Simulation summary

We ran r2SCAN meta-GGA on HfSn2GeO8 [C2/m] and found that its effective mass of electrons is 0.30 m₀.
When monoclinic AsBa₂SbZn [P2₁/m] is calculated with r2SCAN meta-GGA (remark: doubtful), the effective mass of electrons is 0.27 m₀.
When tetragonal Be₂CdHgSe₄ [I4̄] is calculated with DFT (PBEsol), the effective mass of electrons is 0.14 m₀.
We ran r2SCAN+D4 on Ca3Al2Te6 [R3] and found that its effective mass of electrons is 0.85 m₀.
When trigonal S₂Se₄Sn₂Zr [P3m1] is calculated with HSE06+D3(BJ), the effective mass of electrons is 0.52 m₀.
We ran DFT-LDA on monoclinic Ag₂C₂N₂OS [Pm] and found that its effective mass of electrons is 0.81 m₀.
We ran PBEsol+U on NaAsTi2O6 [C2/m] and found that its effective mass of electrons is 1.20 m₀.
When Ba2HgO2Br2 [C2/m] is calculated with r2SCAN meta-GGA, the effective mass of electrons is 0.54 m₀.
We ran BEEF-vdW on monoclinic GaInSTe₂ [Cm] (remark: doubtful: the gap is so narrow that the bands may be inverted) and found that its effective mass of electrons is 0.13 m₀.
We ran HSE06 hybrid DFT on tetragonal Al₂CO [I4̄2d] and found that its effective mass of electrons is 0.36 m₀.
We ran HSE06 hybrid DFT on monoclinic GaO₄Rb₂Sc [P2/m] and found that its effective mass of electrons is 0.35 m₀.
When HgCd2ZnTe4 [I-4] is calculated with r2SCAN meta-GGA, the effective mass of electrons is 0.07 m₀.
When rhombohedral As₂S₂Se [R3m] is calculated with DFT-LDA, the effective mass of electrons is 0.27 m₀.
When monoclinic CsH₅KNa₃ [Cm] is calculated with DFT-LDA, the effective mass of electrons is 0.60 m₀.
We ran DFT (PBEsol) on trigonal Ag₂CaSeTe [P3m1] and found that its effective mass of electrons is 0.08 m₀.
We ran PBEsol+D3(BJ) on tetragonal Be₂SeTe [I4̄2d] (remark: doubtful) and found that its effective mass of electrons is 0.30 m₀.
We ran DFT-LDA on monoclinic Al₂GaInSSeTe₂ [Cm] and found that its effective mass of electrons is 0.32 m₀.
When tetragonal NaRbSe [P4/nmm] is calculated with r2SCAN meta-GGA, the effective mass of electrons is 0.28 m₀.
When Y3InO6 [R3] is calculated with HSEsol, the effective mass of electrons is 0.43 m₀.
We ran r2SCAN+rVV10 on monoclinic S₂Se₄SnZr₂ [C2] (remark: doubtful: the gap is so narrow that the bands may be inverted) and found that its effective mass of electrons is 0.46 m₀.
We ran r2SCAN meta-GGA on rhombohedral Ge₃N₈Si₃ [R3̄m] and found that its effective mass of electrons is 0.33 m₀.
We ran DFT-LDA on trigonal AlAs₃In₅P₃ [P3m1] (remark: doubtful: the gap is so narrow that the bands may be inverted) and found that its effective mass of electrons is 0.02 m₀.
When SnZnSe2 [R3m] is calculated with r2SCAN+D3(BJ), the effective mass of electrons is 0.37 m₀.
We ran DFT (PBEsol) on trigonal Ba₃OSe₂ [P3̄m1] and found that its effective mass of electrons is 0.41 m₀.
We ran DFT (PBEsol) on trigonal BiLaO₆Ru [P312] (remark: doubtful: the gap is so narrow that the bands may be inverted) and found that its effective mass of electrons is 1.09 m₀.
When K5H4Cl [Immm] is calculated with HSE06 hybrid DFT, the effective mass of electrons is 0.60 m₀.
We ran vdW-DF-C09 on monoclinic AlLaSSe [Pm] and found that its effective mass of electrons is 0.39 m₀.
When orthorhombic AlO₃Sc [Pmc2₁] is calculated with r2SCAN+rVV10, the effective mass of electrons is 1.50 m₀.
When rhombohedral AsAuBa₂ [R3̄m] is calculated with BEEF-vdW, the effective mass of electrons is 0.33 m₀.
When monoclinic AlCsTe₂ [C2/c] is calculated with optPBE-vdW (remark: doubtful), the effective mass of electrons is 0.81 m₀.
When tetragonal BaN₄Si₂Zn [I4̄] is calculated with rMGGAC, the effective mass of electrons is 0.34 m₀.
We ran HISS on NaCu3O2 [P2] and found that its effective mass of electrons is 1.12 m₀.